Si2H6/CoSi(100) adsorption system (Co/Si-terminated, 4.3 PF3/nm² preadsorbed), 1.17 nm² surface supercell by rev-vdW-DF2 (remark: this method missed its lab check on clean surfaces) → adsorbate binding energy (negative = attractive) -1.12 eV
a-In–Ga–Zn–O with cation ratio In:Ga:Zn = 2:1:3, O atom (bonded to 2 In and 2 Zn; 2.95 Å from the defect) at an O vacancy with two H 3.6 and 3.9 Å away (charge +2; as one H on metal and a hydroxyl; the missing O was bonded to 1 In and 3 Zn; the metals nearest to the vacant site are Zn at 1.7 Å, Zn at 2.2 Å, Zn at 2.2 Å, In at 2.5 Å and Zn at 3.0 Å) by DFT-r2SCAN (remark: not checked against measurements; a learned potential made the glass; without the cell's charged background, about 0.2 eV higher per unit of positive charge; with the core hole its sign may differ) → O 1s XPS binding energy shift (initial-state approximation) referenced to the mean of all O sites in the defect-free film 0.11 eV, initial-state oxygen 1s core-electron binding energy minus that of the same atom without the defect 0.26 eV
(101)-oriented α-cristobalite SiO2 with a single-silanol surface concentration of 4.9 × 10¹⁴ cm⁻², C atom (in CHNiO2; bonded to H, 2 O and Ni) of the adsorbed product of the step O-Ni(C5H5)* + HCOOH → O-Ni(O2CH)* + CpH (earlier: NiCp2 binds at O-H and loses Cp as CpH), areal coverage of 0.61 per square nanometer by r2SCAN on r2SCAN+rVV10 geometries (remark: the product may have lower forms) → ground-state partial charge on C from Bader analysis 1.66 e
In-As bond breaking by OH⁻(aq) in InAs modeled as an In(OH)2(H2O)-AsH2 cluster, 1 extra explicit H2O, 1 M etchant, hydrolysis by ωB97M-V/C-PCM//B3LYP-D4 (remark: this method missed its lab check; the change with temperature is unreliable; the metal has fewer neighbors than in many solids, so may react far more easily than its film; the metal may hold too few waters; with so few waters the barrier may be far off; ωB97M-V's barriers on metals are below measured ones) → log10 of the Eyring rate constant per bond (s⁻¹) at 80 °C and 1 M etchant -2.9
lone Ga adatom on F/Si(111) with every first-layer Si atom bearing one F by rev-vdW-DF2 (remark: the same calculation in r2SCAN+rVV10 missed its lab check on metal adatoms; an idealized termination) → Ead, free-atom reference (negative for exothermic adsorption) -1.653 eV
alpha-Al2O3 (space group R-3c), Mg on Al's site next to a vacancy of Al, in its lowest form at each charge by DFT-HSE06 (remark: the pair may not be bound; the supercell may bias an open shell's anisotropy; not checked against measurements) → formation energy shift per percent of tensile biaxial (001) strain, q = -3, at EF = EV -452 meV/%, dE_f/dε for uniaxial stress ∥ [100] (ε > 0 in tension, q = -3, EF = E_VBM, min. over orientations) -173 meV/%, maximum strain derivative of the defect formation energy over orientations, uniaxial tension along [100], charge state -3, Fermi level at the VBM -138 meV/%
the reaction CH3OH* → CH3* + OH* on Ru(10-15) precovered with 1.8 PhEt per nm², 1.69 nm² cell, PhEt: ethylbenzene by optB88-vdW//rev-vdW-DF2 (remark: the same calculation in rev-vdW-DF2 missed its lab check on clean surfaces' barriers; only an estimate, as no saddle converged) → forward barrier Ea,fwd, referenced to the adsorbed reactant 1.48 eV, transition-state energy relative to the separately adsorbed products 2.72 eV, TS energy vs. gas-phase reactant 0.77 eV
aqueous-phase Ge–O bond-breaking reaction between HF and Ge(OH)3-OH, associative attack at 1 molar etchant, with 3 more water molecules included explicitly by ωB97M-V/C-PCM//B3LYP-D4 (remark: this method missed its lab check) → relative Gibbs energy of the pre-reactive complex (25 °C, separated reactants as zero) 16.0 kJ mol⁻¹, relative free energy at 25 °C of the adduct formed as the second intermediate, with the sum of the isolated reactants set to zero -3.7 kJ mol⁻¹, product-complex free energy at 25 °C, referenced to the free reactants 5.3 kJ mol⁻¹
aqueous Ta-O scission with HF as the etching species (TaO(OH)2-OTaO(OH)2 cluster for Ta2O5), extra explicit H2O: 2, etchant: 1 mol/L, path: alternative to lowest found, mechanism: metal binds incoming group first by LC-ωPBE-D3(BJ)/SMD//B3LYP-D4 (remark: this method missed its lab check; the metal has fewer neighbors than in many solids, so may react far more easily than its film; the metal may hold too few waters; ωB97M-V's barriers on metals are below measured ones; forms with a further bridge, which can be much lower, were left out) → activation free energy at 25 °C (largest rise from the reactants or any earlier minimum) 71.5 kJ mol⁻¹
Ir(111), with a quarter layer of O in fcc hollows (2×2), band of the symmetric C-H stretch of CH2 bonded to C and Ir (one mode per cell) at the reacting site after the step Pt(MeCp)Me3 → C9H15Pt* + H* (Pt(MeCp)Me3 dissociates at a C-H bond of the ring's methyl), 1.0 nm² cell by DFT-PBEsol (remark: such values missed their lab check in r2SCAN+rVV10; the product may have lower forms) → ω_harm 2963 cm^-1
boron nitride (BN) (space group F-43m), C(N)–Va(N) complex, charge +1, spin 1/2, about Cs symmetry, nucleus: B with 3 N at 1.48 to 1.49 Å, 2.92 Å from the atom with the most spin, mean of 2 alike by DFT-HSE06 (remark: in a test radical the isotropic part was over 25% off the all-electron value) → smallest-magnitude ¹¹B A-tensor principal component 5.21 MHz, intermediate-magnitude principal value of the ¹¹B hyperfine tensor 5.38 MHz, largest-magnitude principal value of the ¹¹B hyperfine tensor 36.3 MHz, core-polarization contribution to the ¹¹B isotropic hyperfine coupling constant -12.7 MHz
β-Si3N4 (0001) with surface densities of 6.0 nm⁻² for NH2 and 6.0 nm⁻² for NH, C atom (in a molecule with no bond to the surface; bonded to 2 H and 2 C; one of 2 alike) of intact adsorbed Ru(EtCp)2, areal coverage of 0.67 per square nanometer by HSE06 ΔSCF on r2SCAN+rVV10 geometries (remark: not checked against measurements) → core-level C 1s binding-energy shift (relative to C bonded to 2 H and 2 C in gaseous Ru(EtCp)2) -1.03 eV
β-gallium oxide (space group C2/m), Ca(Ga)–Ge(Ga) complex, charge +1, spin 1/2, on the Ga site with 4 O at a mean 1.84 Å and the Ga site with 6 O at a mean 2.00 Å, about C1 symmetry, nucleus: O with 3 Ga at 1.85 to 1.96 Å, 2.74 Å from the atom with the most spin by DFT-HSE06 → isotropic hyperfine interaction with the oxygen-17 nucleus -9.19 MHz, anisotropic ¹⁷O hyperfine coupling constant b (A∥ = a + 2b) -7.87 MHz, ¹⁷O quadrupole coupling constant 6.84 MHz, EFG asymmetry parameter η 0.09, Voronoi atomic spin population ρ 0.042 electrons, s-projected spin magnetization within the atom's PAW sphere 0.001 electrons
orthorhombic (Pca2_1) HfO2(001) ferroelectric capacitor with Zr(0001) electrodes at zero bias, 8 cation layers thick, hcp Zr strained to match the film, abrupt interfaces, single domain, polarization relative to cubic fluorite by r2SCAN+rVV10 (remark: not checked against measurements; the electrode is strained by up to 7.1%; an electrode reconstructed) → out-of-plane polarization change ΔPz from cubic fluorite to the film-center structure at zero field 57.1 μC/cm², electric displacement field (D) at the film midplane 57.7 μC/cm², mid-film ε⊥ (vs. bulk clamped to the film's in-plane lattice) -0.1 %
hydroxylated (0001) slab of wurtzite ZnO (bridging OH: 5.6 nm⁻²), surface O atom (bonded to H and 2 Zn; donating an H bond to O; 0.2 Å above the adsorbate-free surface's top heavy atom) beside intact adsorbed H2S, areal coverage of 0.92 per square nanometer by HSE06 ΔSCF on r2SCAN+rVV10 geometries (remark: its lab check passed, but had no case like this; the slab has an unscreened polarization field; the slab's own field lowers the top's lines by roughly 0.2 eV against the substrate's; at best metastable, as a reacted form is lower; a bond of the surface opens) → EB(O 1s) (adsorbate-free surface E_vac = 0, calibrated to one experimental line) 533.33 eV, O 1s BE shift from the substrate signal 0.22 eV
ruthenium dioxide (RuO2) (space group P42/mnm), phosphorus trapped by the ruthenium vacancy by r2SCAN+rVV10 on rescaled r2SCAN geometries (remark: not checked against measurements; run without spin, though r2SCAN would give the crystal moments) → common logarithm of the vacancy content per matrix atom that puts half of the P in P–vacancy complexes at 100 °C -79.8, common logarithm of the vacancy content per matrix atom that puts half of the P in P–vacancy complexes at 400 °C -44.3, common logarithm of the vacancy content per matrix atom that puts half of the P in P–vacancy complexes at 800 °C -27.9
the reaction Mo((CH3)3CN)2(N(CH3)2)2* → Mo((CH3)3CN)2(N(CH3)2)* + N(CH3)2* on Si-terminated tetragonal MoSi2(112) precovered with 1.8 (CH3)3CN per nm², 1.65 nm² cell by RPBE//rev-vdW-DF2 (remark: the surface itself rearranges; the barrier may be far too high, as the path may not begin at the reactant's lowest pose; the layer rearranges into a higher form than its reference, and a lower one may exist; the reactant is unbound in this method, so this means little) → forward barrier Ea,fwd, referenced to the adsorbed reactant 0.96 eV
normal spinel magnesium aluminate, Ti(i) defect by DD-RSH-CAM (remark: a lower state may be missing; less sure for a partly filled d or f shell; the host's gap may be too wide; this method missed its lab check) → (0/+) defect level above the top of the valence band 8.59 eV, (0/+) defect level below the bottom of the conduction band 0.65 eV, (2-/0) defect level above the top of the valence band 8.62 eV, (2-/0) defect level below the bottom of the conduction band 0.62 eV
oxidation of Si(SiH3)F2-H at its Si-H bond by H2O2 with added HF in aqueous solution (cluster model of Si), 3 extra explicit H2O, preassociated etchant at 1 mol/L, multistep oxidation by PBE0-D3(BJ)/SMD//B3LYP-D4 (remark: this method missed its lab check; in ωB97M-V/SMD it lies below a neighboring minimum, so is no barrier from that side) → Gibbs free energy of the first transition state (Si-O bond formation and H transfer) relative to the separated reactants at 25 °C 33.4 kJ mol⁻¹
gaseous Fe(PF3), name: (trifluorophosphine)iron by binary-encounter-Bethe (BEB) theory on G0W0 levels//ωB97X-D3(BJ) (remark: not checked against measurements; a ground state's spin is unsure) → σ_ion (total, electron impact, 8 eV) 0.389 Å², σ_ion (total, electron impact, 10 eV) 1.00 Å², σ_ion (total, electron impact, 12 eV) 1.64 Å², σ_ion (total, electron impact, 15 eV) 2.52 Å², σ_ion (total, electron impact, 20 eV) 4.05 Å², σ_ion (total, electron impact, 30 eV) 6.84 Å²
O interstitial defect in a low-density amorphous InGaZnO4 network (5.53 g cm⁻³), where the defect of charge 0 is a peroxide species, first O coordinated to Ga at 1.94 Å and In at 2.19 Å, second to Ga at 2.02 Å and In at 2.14 Å, EF at the bottom of the conduction band, with respect to 1/2 O2 by HSE06 (relaxed in HSE06) (remark: a learned potential made the glass; not checked against measurements, and a related check on crystals missed; one site in one model) → charged-state formation energy (q = 0) 0.88 eV, charged-state formation energy (q = -1) 0.16 eV, charged-state formation energy (q = -2) -1.40 eV
wurtzite AlN (space group P63mc), Cr on Al's site, charge -2, spin 5/2, about C3v symmetry, nucleus: Al with 4 N at 1.82 to 1.91 Å, 3.16 Å from the atom with the most spin, mean of 3 alike by PBEsol on HSE06 geometries → ²⁷Al nuclear quadrupole coupling constant (NQCC) -5.43 MHz, Voronoi atomic spin population ρ 0.015 electrons
OH on unpassivated, bare Ni(100), intact molecule, surface coverage 1.04 nm^-2 by r2SCAN+rVV10 → slab deformation energy 0.10 eV, adsorbate deformation energy 0.01 eV, E_int between the deformed adsorbate and surface -4.16 eV, nonlocal vdW term of the adsorption energy -0.14 eV, zero-point vibrational energy difference upon adsorption 0.13 eV, top harmonic vibrational wavenumber of the adsorbate 3733 cm^-1
Al-doped polar orthorhombic Hf0.5Zr0.5O2 (Pca2₁) with Al on 6.25% of cation sites and charge-compensating vacancies on 1.56% of O sites, in-plane cell vectors of the polar phase's (001) plane scaled by +1% biaxial strain, own orientation of lowest energy, one special quasi-random Hf15Zr15Al2O63 cell by DFT-r2SCAN (remark: not checked against measurements) → smallest pseudocubic lattice constant 5.009 Å, median of the three pseudocubic lattice parameters 5.080 Å, longest edge of the pseudocubic cell 5.313 Å
reaction Co(EtCp)2* → Co(EtCp)* + (EtCp)* on Si-terminated CoSi2(111) precovered with 5.4 Cl per nm², 1.49 nm² surface supercell by harmonic transition-state theory on rev-vdW-DF2 (remark: this method missed its lab check on clean surfaces' barriers; includes a transfer of charge that depends on the cell, and is probably overstated; the saddle has no imaginary mode on a rigid slab; DFT didn't follow the whole path; the saddle is mainly another motion than the bond's breaking; may be too fast, as any rise to the separated fragments isn't counted) → log10(k1/s⁻¹), forward step, T = 200 °C -13.3, log10(k1/s⁻¹), forward step, T = 300 °C -8.9, log10(k1/s⁻¹), forward step, T = 400 °C -5.8
amorphous Y2Si2O7, one Ne atom, at one cell's bottleneck, in a ring of 2 Y, 2 Si and 4 O atoms, centred 1.53 Å from the nearest atom of the undisturbed glass, closest contact Ne to O 2.32 Å by r2SCAN+rVV10 (remark: not checked against measurements; a learned potential made the glass; bonds of the glass change) → gas permeation barrier, taken as the maximum insertion energy along the easiest path through the glass with respect to the free gas 2.05 eV, bottleneck energy of the easiest diffusion path through the glass, relative to the most stable site 2.12 eV, permeation-barrier zero-point correction ΔE_ZPE 0.04 eV
La-doped polar orthorhombic ZrO2 (Pca2₁) with La on 6.25% of cation sites and charge-compensating vacancies on 1.56% of O sites, (111) thin film, in-plane biaxial strain +1%, one Zr30La2O63 quasirandom supercell, homogeneous ferroelectric switching along the Pbcm path in which O²⁻ penetrates the cation planes by HSE06 on r2SCAN+rVV10 geometries → calculated energy gap (at the transition state) 4.90 eV
rock salt AlN with Be on 12.5% of the cation sites and Hf on 12.5% of the cation sites, stress-free, one quasi-random Al36Be6Hf6N48 cell by DFT (LDA) (remark: the same calculation in r2SCAN+rVV10 missed its lab check) → energy difference from the wurtzite phase, E − E_wurtzite 144.0 meV per formula unit
N on O's site near the interface of amorphous Al2O3 on amorphous InGaZn4O7, 6.4 Å into the amorphous InGaZn4O7 from interface 1 by DFT-r2SCAN (remark: one site in one model; a metastable level in HSE06; the glass itself may hold the carrier; includes a wider rearrangement of the stack; the same calculation in HSE06 missed its lab check) → +3/+2 CTL referenced to the VBM of amorphous InGaZn4O7 0.42 eV
CH3CH(CH3)OH* → CH3CH(CH3)O* + H* step on an Rh(111) slab with 2.5 Me-amd per nm² already adsorbed, 1.57 nm² cell, Me-amd: N,N'-dimethylacetamidinate by r2SCAN+rVV10//rev-vdW-DF2 (remark: the same calculation in rev-vdW-DF2 missed its lab check on clean surfaces' barriers; the slab's lower magnetic state isn't used; it binds differently on the clean surface; the clean surface's cell may differ in width) → difference in gas-referenced transition-state energy between the covered and clean surfaces (covered − clean) -0.12 eV
bare (110)-oriented tantalum surface, surface Ta atom (bonded to 10 Ta, and to Cl of the adsorbate; level with the adsorbate-free surface's top heavy atom; one of 6 alike) beside intact adsorbed HfCl4, areal coverage of 0.81 per square nanometer by r2SCAN ΔSCF on r2SCAN+rVV10 geometries (remark: its lab check passed, but had no case like this; partly dissociated, with a bond stretched by over 18%) → Ta 4f7/2 core-level binding energy relative to EF (calibrated against one experimental peak) 22.11 eV, Ta 4f7/2 BE shift from the substrate signal 0.55 eV, Ta 4f7/2 BE shift from the substrate line (initial-state part only) 0.69 eV, Ta 4f7/2 core-level shift from the substrate line (final-state part only) -0.14 eV
amorphous ternary oxide containing indium and zinc in a mole ratio of 1 to 1, In atom (neighbours O at 2.07, 2.08, 2.12, 2.14 and 2.18 Å; nearest metal Zn at 3.00 Å; 4.43 Å from the defect) at an O vacancy holding one H (charge 0; as H on metal; the missing O was bonded to 2 In and 1 Zn; nearest metals Zn at 1.9 Å, In at 2.1 Å, In at 2.9 Å, In at 3.2 Å and In at 3.4 Å) by LAK on r2SCAN geometries (remark: not checked against measurements; a learned potential made the glass; it may ionize in a larger cell; the isotropic part lacks core polarization; this form is never the stable one in HSE06) → isotropic part of the ¹¹⁵In hyperfine tensor 109 MHz, principal ¹¹⁵In hyperfine coupling constant of least magnitude 105 MHz, ¹¹⁵In hyperfine interaction along the principal axis of second-strongest coupling 105 MHz, ¹¹⁵In A-tensor principal value (largest by absolute value) 116 MHz